- Pd2HfIn (Fm-3m), (110) surface, ending in Pd2HfIn over Pd2HfIn: r²SCAN workfunction 4.2 eV